LDA run on TaAg₂In (space group P4mm, No. 99) finished: volume = 17 Å3/atom